Calculated properties

[PBEsol] ZnSnN₂ in No. 187, (112̄0) slab, thickness t = 7.3 Å: E_surf = 1.03 J/m²
[PET-OMat-S (machine-learned potential)] 2H-Au, (101̄0) slab, thickness t = 20.2 Å: E_surf = 0.64 J/m² [lab value: Au (Fm-3m): mean surface energy 1.4 J/m² (solid-vapor)]
[PET-OMat-S (machine-learned potential)] Ti₂NbN₃ in No. 139, (001) slab, thickness t = 19.2 Å: E_surf = 1.17 J/m²
[PBEsol] TaNb₂N₃ in No. 155, (101̄0) slab, thickness t = 5.9 Å: E_surf = 3.26 J/m²
[LDA] KAlF4 in I-4m2, (100) surface, 11.0 Å film (remark: doubtful: it includes the strain energy of another functional's geometry): E_surf = 0.24 J/m²
[PET-OMAD-S (machine-learned potential)] zinc-blende CuCl in F-43m, (110) surface, 7.5 Å film: E_surf = 0.03 J/m²
[PET-MAD-S 1.6 (machine-learned potential)] ZrMoN₂ in No. 187, (112̄0) slab, thickness t = 4.5 Å: E_surf = 1.85 J/m²
[PBE] B20 CoGe in P213, (001) surface, 7.0 Å film: E_surf = 1.28 J/m²
[PET-OMAD-S (machine-learned potential)] WMoN2 in P3m1, (11-20) surface, 7.3 Å film: E_surf = 1.64 J/m²
[r2SCAN] Ti₃NbCN₃ in No. 160, (112̄0) slab, thickness t = 6.0 Å (remark: doubtful: it includes the strain energy of another functional's geometry): E_surf = 3.03 J/m²
[PET-OMat-S (machine-learned potential)] PbSnSSe in R3m, (11-20) surface, 4.3 Å film: E_surf = 0.13 J/m²
[PBE] RuCu₂ in No. 139, (001) slab, thickness t = 11.6 Å: E_surf = 1.61 J/m²
[RPBE] rocksalt HfC in No. 225, (001) slab, thickness t = 14.0 Å (remark: doubtful: it includes the strain energy of another functional's geometry): E_surf = 1.63 J/m² [lab value: HfC (phase not stated): mean surface energy 2.13 J/m² (1723 K, multiphase equilibrium)]
[PET-MAD-S 1.6 (machine-learned potential)] AuAg₃ in No. 194, (0001) slab, thickness t = 9.4 Å: E_surf = 0.90 J/m²
[revPBE] Cd3SSeTe in P3m1, (11-20) surface, 6.5 Å film (remark: doubtful: it includes the strain energy of another functional's geometry): E_surf = 0.20 J/m²
[LDA] GaAlPSb in No. 160, (112̄0) slab, thickness t = 8.3 Å (remark: doubtful: it includes the strain energy of another functional's geometry): E_surf = 0.69 J/m²
[MACE-MPA-0 (machine-learned potential)] TiMo₅ in No. 10, (100) slab, thickness t = 5.5 Å: E_surf = 3.19 J/m²
[WC] B2 AuZn, (110) slab, thickness t = 9.0 Å (remark: doubtful: it includes the strain energy of another functional's geometry): E_surf = 1.14 J/m²
[PBEsol] Li₉Al₄ in No. 2, (110) slab, thickness t = 13.0 Å (remark: doubtful: it includes the strain energy of another functional's geometry): E_surf = 1.02 J/m²
[PBE] NiCu₂ in No. 225, (311) slab, thickness t = 11.4 Å (remark: doubtful: it includes the strain energy of another functional's geometry): E_surf = 1.49 J/m²
[PBE] Cd₅SSe₄ in No. 44, (100) slab, thickness t = 8.7 Å: E_surf = 0.27 J/m²
[PET-OMat-S (machine-learned potential)] CoFe in Imma, (010) surface, 7.9 Å film: E_surf = 2.35 J/m²
[r2SCAN] rocksalt CsI, (001) slab, thickness t = 7.6 Å (remark: doubtful: it includes the strain energy of another functional's geometry): E_surf = 0.08 J/m²
[PBE] monoclinic HfO₂, (010) slab, thickness t = 5.2 Å (remark: doubtful: it includes the strain energy of another functional's geometry): E_surf = 2.47 J/m²
[PW91] TaNbN in P3m1, (11-20) surface, 4.6 Å film (remark: doubtful: it includes the strain energy of another functional's geometry): E_surf = 2.74 J/m²
[CHGNet 0.3.0 (machine-learned potential)] HfWO₄ in No. 65, (100) slab, thickness t = 6.8 Å: E_surf = 0.69 J/m²
[PBE] Nb in Im-3m, (110) surface, 14.0 Å film: E_surf = 2.08 J/m² [lab value: Nb (Im-3m): mean surface energy 2.1 J/m² (high temperature, near melting point)]
[PBE] hexagonal Y₂O₃ in No. 164, (112̄0) slab, thickness t = 11.0 Å: E_surf = 1.38 J/m² [lab value: Y2O3 (cubic, Ia-3): mean surface energy 1.66 J/m² (surface enthalpy)]
[PET-OMAD-S (machine-learned potential)] CsCl-type MgAu, (110) slab, thickness t = 6.9 Å: E_surf = 0.86 J/m²
[PBEsol] TiIrO4 in P21/c, (010) surface, 4.6 Å film: E_surf = 1.50 J/m²
[PET-MAD-S 1.6 (machine-learned potential)] Pt₃Au₂Cu in No. 12, (100) slab, thickness t = 8.6 Å: E_surf = 1.67 J/m²
[PBE] AlB2-type VB₂, (112̄0) slab, thickness t = 4.5 Å: E_surf = 3.31 J/m²